The reaction O-H* + Ru(acac)2(CO)2 → O-Ru(acac)(CO)2* + Hacac (Ru(acac)2(CO)2 = bis(acetylacetonato)dicarbonylruthenium) at a full inhibitor layer of (dimethylamino)trimethylsilane (bound by SiMe3(NMe2) + H* → SiC3H9* + C2H7N; 0.7 per nm²) on methylated amorphous SiO₂ with 2.8 Si-CH₃/nm² and 1.4 OH/nm² (model of SiOCH) (1.45 nm² periodic slab, gas held at 10 Pa) was studied in transition-state theory on r2SCAN+rVV10 (remark: not checked against measurements; from a constrained structure, not a true saddle; one patch of a glass that a learned potential made; the slab may have a lower form; the top may be a constrained point on the way into the layer; with estimated vibrations), where its log10 of the net rate per site in s⁻¹, ignoring competing reactions (150 °C) equals -18.5, its log10 of the net rate per site in s⁻¹, ignoring competing reactions (250 °C) equals -15.5 and its log10 of the net rate per site in s⁻¹, ignoring competing reactions (350 °C) equals -13.5.
Within transition-state theory on optB88-vdW//r2SCAN+rVV10, the reaction [C2H3O2]* + HfCp(NMe2)3 → NMe2* + [C2H3O2]Hf(C5H5)(NMe2)2* (HfCp(NMe2)3 = (cyclopentadienyl)tris(dimethylamido)hafnium) at a full inhibitor layer of acetic acid (bound by AcOH → C2H3O2* + ½ H2; 7.4 per nm²), less one molecule per cell, on clean (110) surface of tungsten (1.48 nm² periodic slab, gas held at 10 Pa) (remark: not checked against measurements; from a constrained structure, not a true saddle; the final products' energy is unknown; with estimated vibrations) is found to have a log10 of the net rate per site in s⁻¹, ignoring competing reactions (150 °C) of -77.8, a log10 of the net rate per site in s⁻¹, ignoring competing reactions (250 °C) of -64.3 and a log10 of the net rate per site in s⁻¹, ignoring competing reactions (350 °C) of -55.1.
Within transition-state theory on optB88-vdW//r2SCAN+rVV10, the reaction [C5H7O2]* + Mo(NtBu)2(NMe2)2 → NMe2* + [C5H7O2]Mo(NtBu)2(NMe2) (Mo(NtBu)2(NMe2)2 = bis(tert-butylimido)bis(dimethylamido)molybdenum) at a full inhibitor layer of acetylacetone (enol) (bound by Hacac + NH2* → C5H7O2* + NH3; 3.4 per nm²), less one molecule per cell, on amorphous Si₃N₄ film surface with NH₂ and NH site densities of 4.3 and 4.3 nm⁻², respectively (1.16 nm² periodic slab, gas held at 10 Pa) (remark: not checked against measurements; crowded by its periodic images; from a constrained structure, not a true saddle; its edge-sharing tetrahedra may be unusually reactive; one patch of a glass that a learned potential made; the final products' energy is unknown; the slab has a lower form; with estimated vibrations) is found to have a log10 of the net rate per site in s⁻¹, ignoring competing reactions (150 °C) of -44.6, a log10 of the net rate per site in s⁻¹, ignoring competing reactions (250 °C) of -37.1 and a log10 of the net rate per site in s⁻¹, ignoring competing reactions (350 °C) of -31.9.
Within transition-state theory on r2SCAN+rVV10, the reaction Hf(NEtMe)4 → Hf(NEtMe)3* + NEtMe* (Hf(NEtMe)4 = tetrakis(ethylmethylamido)hafnium) at a full inhibitor layer of acetylacetone (enol) (bound by Hacac → C5H7O2* + ½ H2; 2.5 per nm²) on bare Ru(0001) (1.57 nm² cell, gas at 10 Pa) (remark: not checked against measurements; the inhibitors move aside, over an unknown barrier; with estimated vibrations) is found to have a log10 of the net rate per site in s⁻¹, ignoring competing reactions (150 °C) of -13.5, a log10 of the net rate per site in s⁻¹, ignoring competing reactions (250 °C) of -12.3 and a log10 of the net rate per site in s⁻¹, ignoring competing reactions (350 °C) of -11.4.